PBE run on InGaS2, sheet, on the lattice of InGaSe2 finished: conduction band minimum below the vacuum level = 5.09 eV
LDA run on wurtzite AlAs (P63mc) finished: polycrystalline shear wave velocity = 3.311 km s⁻¹, ΘD (elastic) = 389.4 K [lab value: AlAs (sphalerite, F-43m): Debye temperature = 417 K]
SevenNet-l3i5 (machine-learned potential) run on HgMgO2 (R3m) finished: volume per atom = 15.3 Å³ per atom
SCAN run on BST50 (BaSrTi₂O₆) (P4/mmm) (remark: doubtful: it includes the strain energy of another functional's geometry) finished: E_f = -3.49 eV/atom
PBEsol run on rutile tungsten dioxide finished: bulk modulus B = 313 GPa
PBE run on GaInPSb (P3m1), (0001) biaxial strain, ε = -0.8% finished: density of states N(E) averaged over approximately EF ± 0.2 eV = 0.182 states/eV per atom, mean magnitude of the group velocity on the Fermi surface = 3.463 10⁵ m/s, E_strain = 1.180 meV/atom, mean biaxial stress (tension positive) = -0.749 GPa
r2SCAN run on BaAs₂ (P6/mmm) finished: E_f = -0.89 eV/atom
PBE run on ZrCo₂PbO₆ (P4/mmm) (remark: doubtful: it includes the strain energy of another functional's geometry) finished: E_f = -1.56 eV/atom
PBE+D4 run on Cd₂SSe (P3m1), at p = 1.5 GPa finished: volume per atom = 26.3 Å³ per atom
PBE+U run on Fe3PbSeO8 (Fdd2) finished: E_f = -1.29 eV/atom
PBEsol run on FeCdO₂ (Pmmm) finished: calculated band-gap energy = 0.00 eV
PET-OMat-S (machine-learned potential) run on In₅Ag₇ (Imm2) finished: bulk modulus B = 64 GPa
PBEsol run on Hg₂Zn₂Se₃Te (Pm) finished: density = 6.912 g/cm^3, mean nearest-neighbour distance = 2.545 Å, a = 7.016 Å, b lattice parameter = 4.213 Å, lattice parameter c = 7.286 Å, conventional-cell β = 90.01 degrees
MACE-MPA-0 (machine-learned potential) run on VMnN₂ (R3̄m), -2% uniaxial deformation along [112̄0] finished: E_strain = 1.852 meV/atom, uniaxial normal stress (compression negative) = -3.653 GPa
EAM (force field) run on Cu₂NiCo (P4mm) finished: elastic constant C44 = 92.93 GPa, Poisson's ratio (Voigt–Reuss–Hill average) = 0.298, vL (polycrystal) = 5.005 km s⁻¹, polycrystalline shear wave velocity = 2.685 km s⁻¹, ΘD (elastic) = 396.2 K
PBEsol run on molybdenum disulfide (MoS₂), 2D sheet finished: mean in-plane stiffness (2D Young's modulus) = 133.2 N/m